Pb3GeSe4 [R-3m] was studied in DFT (r2SCAN) (remark: doubtful), where its hole mass (harmonic mean over directions) equals 0.116 m_e.
Within rVV10, PbTa2O6 [C2/m] is found to have a hole mass (harmonic mean over directions) of 0.726 m_e.
Within DFT-LDA, Zn5S4Te [Imm2] is found to have a hole mass (harmonic mean over directions) of 0.415 m_e.
Sr2HfZrO6 [I4/m] was studied in WC (remark: doubtful), where its hole mass (harmonic mean over directions) equals 2.514 m_e.
Within DFT (PBEsol), Sr2SnTe3Se [Ama2] (remark: doubtful) is found to have a hole mass (harmonic mean over directions) of 0.428 m_e.
Within r²SCAN+D3(BJ), Y2TeH4 [R-3m] (remark: doubtful) is found to have a hole mass (harmonic mean over directions) of 0.154 m_e.
MgTiIrTl [F-43m] was studied in SCAN+rVV10, where its hole mass (harmonic mean over directions) equals 0.580 m_e.
Within TM, Ga4AlPAs4 [R3m] is found to have a hole mass (harmonic mean over directions) of 0.165 m_e.
Within DFT (PBEsol), Ca4PbO5 [I4/m] (remark: doubtful) is found to have a hole mass (harmonic mean over directions) of 0.468 m_e.
Within hybrid DFT (HSE06), Ca2OsO6 [P-3] (remark: doubtful) is found to have a hole mass (harmonic mean over directions) of 0.825 m_e.
RbK4AuAs2 [R-3m] was studied in MS1 (remark: doubtful), where its hole mass (harmonic mean over directions) equals 0.987 m_e.
Ce2N2S [P-3m1] was studied in DFT (PBEsol) (remark: doubtful), where its hole mass (harmonic mean over directions) equals 1.160 m_e.